Simulation summary

DFT (r2SCAN) run on interstitial O near the interface of amorphous Al2O3 on amorphous In3GaZn2O8, 6.2 Å into the amorphous In3GaZn2O8 from interface 2, bonded to 1 In + 2 O at charge +2, bonded to 2 In + 1 Zn at charge -2 (remark: one site in one model; the glass itself may hold the carrier; the defect moves or rebonds away from this site; not converged with the cell's size; its depth differs with its charge; the same calculation in HSE06 missed its lab check) finished: thermodynamic charge-state transition energy (0/-2) measured from the valence band top of amorphous In3GaZn2O8 = 0.73 eV
TASK run on interstitial oxygen near the interface between amorphous HfO2 and the underlying amorphous In3GaZn2O8, depth of 5.4 Å in amorphous In3GaZn2O8 from interface 2, 2 O neighbor(s) in charge state +2, 2 In and 1 Zn neighbor(s) in charge state -2 (remark: one site in one model; the glass itself may hold the carrier; includes a wider rearrangement of the stack; the defect moves or rebonds away from this site; not converged with the cell's size; its depth differs with its charge; the same calculation in HSE06 missed its lab check) finished: thermodynamic charge-state transition energy (0/-2) measured from the valence band top of amorphous In3GaZn2O8 = 0.32 eV